Simulation summary

(101)-oriented alpha-cristobalite SiO<sub>2</sub> with a silanol number of 4.9 OH/nm2 (all single silanols), reaction B-O-H* + ZrCl4 → B-O-ZrCl3* + HCl (next cycle's ligand exchange; following O-H* + BCl3 → O-BCl2* + HCl and then O-BCl2* + H2O → O-BCl(OH)* + HCl and then O-BCl(OH)* + H2O → O-B(OH)2* + HCl; the grafted B is bonded to one O of the surface), 1.63 nm² cell
functional: r²SCAN+rVV10
highest occupied level of the slab (after the step, with any gaseous product gone, relative to vacuum): -8.19 eV
lowest unoccupied level of the slab (after the step, with any gaseous product gone, relative to vacuum): -3.24 eV
change in the cell's outward dipole (after the step, with any gaseous product gone, from the surface before the step): -0.48 e Å